| Crystal | Space group | Case | Method | Remark | Result |
|---|---|---|---|---|---|
| the aqueous cleavage of the Ge-Ge bond of Ge(OH)3-GeH3 (a cluster model of germanium) by water (helped by H3PO4) | - | 3 further explicit waters, etchant at 1 mol/L, associative path | ωB97M-V/SMD//B3LYP-D4 | this method missed its lab check | E$_{elec}$(RC) rel. to isolated reactants -49.9 kJ mol⁻¹; relative electronic energy of TS1 (Ge–O formation and H transfer, separated reactants set to zero) -25.1 kJ mol⁻¹; electronic energy of adduct IM1 with respect to the separated reactants -27.9 kJ mol⁻¹; electronic energy of transition state 2 with respect to the isolated reactants, Ge-O formation and H transfer 38.0 kJ mol⁻¹; ΔE$_{elec}$ of INT2 (adduct) vs. separated reactants 25.0 kJ mol⁻¹; TS3 electronic energy (Ge-O bond breaks, vs. free reactants) 43.8 kJ mol⁻¹ |
| ruthenium | P6$_{3}$/mmc | substitutional Sb dopant | RPBE on r2SCAN geometries | not checked against measurements | solution energy of Sb relative to bulk Sb 0.79 eV |
| gaseous isopropylamine (iPrNH2) | - | C atom (bonded to H, N and 2 C), one molecule in free space | all-electron r2SCAN ΔSCF on r2SCAN+rVV10 geometries | - | C 1s core-level shift with respect to C bound to 4 H atoms in gaseous CH$_{4}$ 0.61 eV |
| non-crystalline In–Ga–Zn oxide with [In]:[Ga]:[Zn] = 1:4:1 | - | O atom (neighbours Ga at 1.85 Å (which has 4 O), Ga at 1.95 Å (5 O), In at 2.10 Å (5 O); 2.66 Å from the defect) at an O vacancy (charge 0; the missing O was bonded to 3 In and 1 Ga; nearest metals Ga at 1.6 Å, In at 1.8 Å, In at 2.6 Å, In at 2.7 Å and Ga at 3.2 Å) | r2SCAN | such values missed their lab check; a learned potential made the glass | ¹⁷O quadrupole coupling C_Q (eQV_zz/h) 2.92 MHz; η$_{Q}$ 0.40 |
| short-circuited asymmetric capacitor of tetragonal BaTiO$_{3}$ (001) (P4mm) on SrRuO$_{3}$(001) with SrO termination, topped by Pt(001) | - | 17 cation planes thick, ending in TiO2, cubic perovskite SrRuO3 and fcc Pt strained to fit the film, abrupt single-domain model, polarized away from the top interface, reached by spontaneous reversal from the opposite polarity, planes counted from the interface that the polarization points away from | r2SCAN+rVV10 | not checked against measurements | polar cation–anion off-centring along the film normal in cation layer 7 0.13 Å; polar cation–anion off-centring along the film normal in cation layer 8 0.11 Å; polar cation–anion off-centring along the film normal in cation layer 9 0.13 Å; polar cation–anion off-centring along the film normal in cation layer 10 0.11 Å; polar cation–anion off-centring along the film normal in cation layer 11 0.13 Å; polar cation–anion off-centring along the film normal in cation layer 12 0.11 Å |
| atomic H adsorbed on the Al/Cu-terminated (001) surface of η2-CuAl (axis setting b < c < a) | - | surface cell area 1.23 nm² | RPBE//rev-vdW-DF2 | not checked against measurements; lies above a mixture of thinner and denser layers in rev-vdW-DF2 | E$_{f}$ per adsorbate at 10.6 nm⁻² (average, referenced to H$_{2}$(g)) 0.12 eV |
| non-crystalline In–Ga–Zn oxide with [In]:[Ga]:[Zn] = 2:1:1 | - | O atom (bonded to 2 Ga and 1 Zn; to 2 Ga and 2 Zn without the defect; 3.10 Å from the defect) at interstitial H (charge -1; as H on metal; nearest metals In at 1.8 Å, Ga at 1.9 Å, Ga at 2.7 Å, Ga at 3.2 Å and In at 3.2 Å) | r2SCAN | not checked against measurements; a learned potential made the glass; the structure isn't a minimum in HSE06; usually not the lowest form at this charge; includes a lasting rearrangement of the glass; without the cell's charged background, about 0.2 eV higher per unit of positive charge; with the core hole its sign may differ | initial-state O 1s binding energy relative to the average for oxygen in the defect-free film 0.13 eV; O 1s BE shift (initial state only, same atom, defective minus pristine) -0.19 eV |
| polar o-phase (Pca21) Hf$_{0.5}$Zr$_{0.5}$O$_{2}$ containing uncompensated O vacancies at a site concentration of 1.56% | - | (001)-oriented film at +2% biaxial strain, single Hf$_{16}$Zr$_{16}$O$_{63}$ special quasirandom structure | r2SCAN+rVV10 | - | average first-shell bond length of Hf 2.145 Å |
| a free-standing (111) film of 5 cation layers cut from non-polar orthorhombic (Pbcn) HfO2 | - | indexed on a 4.9 × 5.7 × 5.2 Å cell, with 1 HF taken up on each face per 48 Å² cell | one-shot HSE06 on r2SCAN+rVV10 orbitals and geometries | not checked against measurements; the bare film is only metastable; it may have no barrier to the lower form; only metastable | [E(slab + n HF) − E(bare slab) − n E(HF)]/n -2.421 eV |
| gallium nitride | - | W-for-Ga substitution, defect conc. 1E20/cm3, q = +1, 2 unpaired e⁻, directional avg., excl. free-carrier scattering | HSE06 (partly with r2SCAN force constants) + T-matrix and Boltzmann transport | the same calculation in r2SCAN missed its lab check on dopants that give free carriers; leaves out scattering by the defect's spin or reorientation; from a small supercell, whose images affect the defect strongly | κ$_{L}$ (300 K, defect mass perturbation only) 116 W/m-K |
| hydroxylated hexagonal La2O3(0001), with 10.0 OH per nm² | - | N atom (in C4H13N2OZr; bonded to 2 C and Zr; accepting an H bond from O; one of 2 alike) of the adsorbed product of the step O-Zr(NMe2)3* + H2O → O-Zr(NMe2)2(OH)* + HNMe2 (earlier: Zr(NMe2)4 binds at O-H and loses NMe2 as HNMe2), coverage 0.83 per nm² | HSE06 ΔSCF on r2SCAN+rVV10 geometries | its lab check passed, but had no case like this; one of several forms of this termination; the surface is metastable, as it has a lower form; the product may have lower forms; a little less sure, as it converged slowly | BE(N 1s) relative to E$_{vac}$ of the surface prior to adsorption (single-line experimental calibration) 400.92 eV |
| reaction Ir(hfac)(CO)2* + O* → Ir(hfac)(CO)* + CO2* on Ir(111) precovered with 5.0 O per nm² | - | 1.61 nm² cell, hfac: hexafluoroacetylacetonate | RPBE//rev-vdW-DF2 | the barrier may be far too high, as the path may not begin at the reactant's lowest pose; the barrier may be too low, as DFT didn't follow the whole path; DFT didn't follow the whole path | barrier height from the separately adsorbed reactants 2.01 eV |
| intermediate in the aqueous cleavage of the Si-N bond of Si(OH)3-NH2 (a cluster model of silicon nitride) by F⁻ | - | 6 further explicit waters, etchant at 1 mol/L, associative path; at this point: adduct | B3LYP-D4/C-PCM | - | Si(central)–N(leaving) bond length 1.984 Å; silicon–fluorine distance in the new bond 1.765 Å; angle between the newly formed bond and the leaving-group bond 170 deg |
| In-Ga-O in the amorphous phase (In:Ga at. ratio 1:5) | - | In atom (neighbours O at 2.07, 2.12, 2.13, 2.15 and 2.19 Å; nearest metal Ga at 3.05 Å; 4.55 Å from the defect) at an O vacancy (charge +1; the missing O was bonded to 3 Ga; nearest metals Ga at 1.9 Å, Ga at 2.0 Å, Ga at 2.4 Å, Ga at 2.9 Å and In at 3.7 Å) | LAK on r2SCAN geometries | a learned potential made the glass; this form is never the stable one in HSE06 | s-orbital spin population in the atom's PAW sphere 0.002 electrons; p spin population ρ$_{p}$ inside the atom's PAW sphere 0.001 electrons; local d spin magnetization in the PAW sphere 0.001 electrons |
| gaseous Ir(OMe) | - | name: methoxoiridium | binary-encounter-Bethe (BEB) theory on G0W0 levels//ωB97X-D3(BJ) | not checked against measurements | total electron-impact ionization cross section Q$_{ion}$(50 eV) 12.2 Å²; total electron-impact ionization cross section Q$_{ion}$(70 eV) 12.7 Å²; total electron-impact ionization cross section Q$_{ion}$(100 eV) 12.3 Å²; total electron-impact ionization cross section Q$_{ion}$(200 eV) 9.89 Å²; total electron-impact ionization cross section Q$_{ion}$(500 eV) 5.88 Å²; total electron-impact ionization cross section Q$_{ion}$(1000 eV) 3.59 Å² |
| HF-mediated Mo–O bond scission in the MoO$_{3}$ model cluster MoO$_{2}$(OH)-OMoO$_{2}$OH in water | - | plus 3 explicit H2O, etchant conc. 1 M, route beginning with attachment of the incoming group to the metal | LC-ωPBE-D3(BJ)/SMD//B3LYP-D4 | this method missed its lab check; includes the metal's uptake of water; the metal may hold too few waters; forms with a further bridge, which can be much lower, were left out | free energy of the pre-reaction complex with respect to the isolated reactants at 25 °C 15.0 kJ mol⁻¹; ΔG$_{TS1}$ referenced to the separate reactants (Mo–F bond making and H transfer, T = 25 °C) 33.0 kJ mol⁻¹; ΔG‡ of the second TS (Mo–O scission with H transfer, 25 °C) measured from the separated reactants 15.1 kJ mol⁻¹; Gibbs free energy change from the separated reactants to the product complex at 25 °C 5.3 kJ mol⁻¹ |
| non-crystalline In–Ga–Zn oxide with [In]:[Ga]:[Zn] = 3:1:1 | - | O atom (neighbours In at 2.03 Å (which has 6 O), In at 2.05 Å (6 O), In at 2.10 Å (6 O)), defect-free, melt-quenched sample 8 | LAK ΔSCF on r2SCAN geometries | not checked against measurements; a learned potential made the glass | O 1s core-level binding energy shift relative to the O average in the defect-free film -0.61 eV |
| amorphous In-Ga-Zn oxide (In:Ga:Zn = 4:2:3) | - | O atom (neighbours Zn at 1.98 Å (which has 4 O), Zn at 2.03 Å (4 O), In at 2.10 Å (3 O), In at 2.17 Å (4 O); 2.88 Å from the defect) at an O vacancy holding one H (charge 0; as H on metal; the missing O was bonded to 2 In and 1 Zn; nearest metals Zn at 1.8 Å, In at 1.8 Å, In at 3.3 Å, Ga at 3.5 Å and In at 3.5 Å) | LAK on r2SCAN geometries | a learned potential made the glass; it may ionize in a larger cell; this form is never the stable one in HSE06 | s-orbital spin population in the atom's PAW sphere 0.008 electrons; p spin population ρ$_{p}$ inside the atom's PAW sphere 0.064 electrons |
| Al$_{2}$O$_{3}$/4H-SiC(0001) | - | Al atom (bonded to 5 O at 1.84 to 1.98 Å; 3.0 Å from the defect's centre; 1.7 Å into the amorphous Al2O3 from the interface at the Si face (0001) of 4H-SiC) at interstitial H (charge +1; 1.2 Å into the amorphous Al2O3 from the interface at the Si face (0001) of 4H-SiC) in a stack | r2SCAN ΔSCF on HSE06 geometries | atoms' shifts narrowly missed their lab check; one small model of the interface; the frozen core made Al's shifts 12% off in test molecules | Al 2p core-level shift with respect to the mean binding energy in the interior of a-Al$_{2}$O$_{3}$ without the defect 0.34 eV |
| β-Si$_{3}$N$_{4}$(0001) with surface densities of 6.0 nm⁻² for OH and 6.0 nm⁻² for NH | - | band of the N-H stretch of hydrogen-bonded NH bonded to two Si (one mode per cell) at the reacting site before the step O-H* + Hf(NMe2)4 → O-Hf(NMe2)3* + HNMe2, cell area 1.5 nm² | r2SCAN+rVV10 | such values missed their lab check in r2SCAN+rVV10; rough for a hydrogen-bonded group | fundamental frequency in the Morse oscillator model 3240 1/cm |
| Ga-Zn-O in the amorphous phase (Ga:Zn at. ratio 1:2) | - | O atom (neighbours Ga at 1.87 Å (which has 4 O), Zn at 1.89 Å (4 O), Zn at 2.02 Å (4 O)), quenched sample #4, defects: none, rearranged to lower energy, broadening: 1 eV, energy calibration: measured ZnO peak | r2SCAN with half a core hole | not checked against measurements; a learned potential made the glass | O K-edge absorption cross section at the 1st of 4 peaks 1.27 Mb; O K-edge XANES peak height (absolute cross section, 2nd of 4 peaks) 1.00 Mb; O K-edge absorption cross section at the 3rd of 4 peaks 0.71 Mb; σ$_{abs}$ at the 4th of 4 O K-edge maxima 0.57 Mb |
| rutile germania | P4$_{2}$/mnm | As-for-O substitution, Δμ$_{i}$ = 0 for all elements, relative to the elemental phases | HSE06 | not checked against measurements | formation energy E$_{f}$ of the defect with charge +3 for a Fermi level at the top of the valence band 1.09 eV; formation energy E$_{f}$ of the defect with charge +1 for a Fermi level at the top of the valence band 6.27 eV; formation energy E$_{f}$ of the defect with charge 0 for a Fermi level at the top of the valence band 8.94 eV; formation energy E$_{f}$ of the defect with charge -1 for a Fermi level at the top of the valence band 12.42 eV |
| gaseous BiPh3 | - | name: triphenylbismuth | G0W0@ωB97X-D3(BJ)//ωB97X-D3(BJ) | not checked against measurements | ionization energy of occupied level 2, counted from the highest, degenerate levels grouped 9.0 eV; ionization energy of occupied level 3, counted from the highest, degenerate levels grouped 9.2 eV; ionization energy of occupied level 4, counted from the highest, degenerate levels grouped 9.4 eV; ionization energy of occupied level 5, counted from the highest, degenerate levels grouped 10.0 eV; ionization energy of occupied level 6, counted from the highest, degenerate levels grouped 12.0 eV; ionization energy of occupied level 7, counted from the highest, degenerate levels grouped 12.5 eV |
| ligand loss from adsorbed Al(N(CH$_{3}$)$_{3}$) yielding one Al adatom and adsorbed N(CH$_{3}$)$_{3}$ on Al-terminated NiAl(100) | - | - | rev-vdW-DF2 | - | Al–N distance in the transition state, breaking bond 3.44 Å; ν‡ (magnitude of the imaginary frequency, fixed slab) 49 1/cm; transition-state net Bader charge of the adsorbate -0.07 e; change in forward activation energy on including zero-point energy -0.07 eV |
| diamond (111) face with all other surface sites capped by H atoms | - | reaction SiH3* → SiH3(g) (desorption of a radical) at a surface C atom, next to an H-covered C atom, in-plane cell area 0.88 nm² | r2SCAN+rVV10 | not checked against measurements | desorption energy 3.01 eV |
| non-crystalline In–Ga–Zn oxide with [In]:[Ga]:[Zn] = 2:1:2 | - | O atom (bonded to 1 In, 1 Ga and 2 Zn; 3.80 Å from the defect) at interstitial H (charge +1; as a hydroxyl; nearest metals Zn at 2.5 Å, Zn at 2.5 Å, Ga at 2.5 Å, In at 2.7 Å and In at 3.2 Å) | r2SCAN | not checked against measurements; a learned potential made the glass; without the cell's charged background, about 0.2 eV higher per unit of positive charge; with the core hole its sign may differ | initial-state O 1s binding energy relative to the average for oxygen in the defect-free film 0.40 eV; O 1s BE shift (initial state only, same atom, defective minus pristine) 0.05 eV |
| amorphous In-Ga-Zn oxide (In:Ga:Zn = 2:3:1) | - | O atom (bonded to 1 In and 2 Ga; 2.80 Å from the defect) at an O vacancy holding two H (charge 0; as two H on metals; the missing O was bonded to 2 In and 1 Ga; nearest metals Ga at 1.8 Å, In at 2.1 Å, In at 2.5 Å, Ga at 3.0 Å and Zn at 3.0 Å) | HSE06 on r2SCAN geometries | such values missed their lab check; a learned potential made the glass | ¹⁷O quadrupole coupling C_Q (eQV_zz/h) 6.02 MHz |
| solid Re(Me)4O | - | C2/c molecular crystal with 2 formula units in the primitive unit cell | rev-vdW-DF2 | this method missed its lab check on differences between like compounds; melting and decomposition are ignored; this method overstates metal-organics' vapor pressures, on average over tenfold; this functional's sublimation energies depend on the pseudopotentials | log10 of the vapor pressure in Pa at -50 °C -1.1; log10 of the vapor pressure in Pa at 0 °C 1.8; log10 of the vapor pressure in Pa at 25 °C 2.9; log10 of the vapor pressure in Pa at 50 °C 3.8; sublimation point at 1 Torr 279 K |
| scission of the Hf–O linkage in Hf(OH)$_{3}$–OTi(OH)$_{3}$ (cluster representing doped or mixed HfO$_{2}$) by HF in the presence of H$_{3}$O⁺ in water | - | via initial addition of the incoming ligand to the metal, 1 M etchant as a preformed complex, 3 added explicit waters | PBE0-D3(BJ)/SMD//B3LYP-D4 | this method missed its lab check; the metal has fewer neighbors than in many solids, so may react far more easily than its film; the metal may hold too few waters; ωB97M-V's barriers on metals are below measured ones; forms with a further bridge, which can be much lower, were left out | Gibbs free energy of activation ΔG‡ at 25 °C for the greatest climb from the reactants or any previously reached minimum 69.2 kJ mol⁻¹; lg(k/s⁻¹) per bond from Eyring theory at 25 °C and c(preassociated etchant) = 1 mol/L 0.7 |
| niobium | Im$\bar{3}$m | unsupported 1.82-nm-thick nanosheet with (111) faces, made, 19-layer slab at 300 K, current in the [1$\bar{2}$1] direction | PBEsol + non-self-consistent spin-orbit coupling on rescaled r2SCAN geometries | not checked against measurements; functionals differ widely on its moments | width-normalized ballistic conductance at ΔE$_{F}$ = -0.2 eV 19.9 G₀/nm; width-normalized ballistic conductance at ΔE$_{F}$ = -0.1 eV 16.9 G₀/nm; width-normalized ballistic conductance at ΔE$_{F}$ = +0.1 eV 14.1 G₀/nm; width-normalized ballistic conductance at ΔE$_{F}$ = +0.2 eV 12.8 G₀/nm |
| OH-terminated α-Al$_{2}$O$_{3}$(0001) with 15.3 bridging OH nm⁻² | - | band of the bend of OH bonded to two Al and Hf (the higher in wavenumber of 2 such; one mode per cell) at the reacting site after the step O-H* + O-Hf(OH)3* → (O)2Hf(OH)2* + H2O (earlier: HfCl4 binds at O-H and loses Cl as HCl, then H2O replaces the grafted group's Cl with OH, releasing HCl (three times)), cell area 1.4 nm² | PBEsol | not checked against measurements; the product may have lower forms; rough, from few k-points | infrared band strength per cell, summed over the two in-plane axes 94 km/mol |
| indium phosphide | - | In-on-P antisite, μ$_{tot}$(q = +4) = 0 μB, μ$_{tot}$(q = +3) = 1 μB | HSE06 | one charge is never the lowest (negative U); such energies were too low in their lab check | vertical PL energy, conduction band electron captured by the defect at q = +4 0.53 eV; E$_{abs}$ for hole photoemission to the valence band from q = +4 (vertical) 0.82 eV |